Simulation summary

A substitutional Au atom in silicon (Si) (lowest-energy configuration for each charge state) was studied in r²SCAN (remark: the spin is unsure), where its minimum principal component of the elastic dipole tensor, charge state +1, Fermi level at the valence band maximum (positive for expansion) equals -3.0 eV, its intermediate principal value of the force dipole tensor (elastic dipole, positive for dilation of the crystal) in the +1 charge state, EF at the valence band top equals -3.0 eV and its elastic dipole tensor, max. principal value (q = +1, EF at VBM, > 0 for expansion) equals 10.6 eV. Within HSE, the complex formed by a F atom occupying an O lattice site and a N atom occupying an O lattice site in β-gallium oxide (C2/m) (lowest-energy configuration for each charge state) (remark: the supercell may bias an open shell's anisotropy; not checked against measurements) is found to have a minimum principal component of the elastic dipole tensor, charge state +1, Fermi level at the valence band maximum (positive for expansion) of 2.2 eV, an intermediate principal value of the force dipole tensor (elastic dipole, positive for dilation of the crystal) in the +1 charge state, EF at the valence band top of 3.7 eV and an elastic dipole tensor, max. principal value (q = +1, EF at VBM, > 0 for expansion) of 7.2 eV. A carbon–silicon divacancy in 3C-silicon carbide (lowest-energy configuration for each charge state) was studied in r²SCAN (remark: not checked against measurements), where its P_min (q = 0), lowest principal value of the elastic dipole tensor Pij (P > 0 for expansion) equals -5.0 eV, its second-largest principal component of the elastic dipole tensor for charge state 0 (positive if the defect expands the lattice) equals -5.0 eV and its P1 in the 0 charge state (elastic dipole principal values ordered P1 ≥ P2 ≥ P3, positive for dilatation of the crystal) equals 5.2 eV. Within DD-r2SCAN, a B atom occupying a Ga lattice site in gallium nitride (GaN) (lowest-energy configuration for each charge state) (remark: not checked against measurements) is found to have a P_min (q = 0), lowest principal value of the elastic dipole tensor Pij (P > 0 for expansion) of -17.0 eV, a second-largest principal component of the elastic dipole tensor for charge state 0 (positive if the defect expands the lattice) of -17.0 eV and a P1 in the 0 charge state (elastic dipole principal values ordered P1 ≥ P2 ≥ P3, positive for dilatation of the crystal) of -16.6 eV.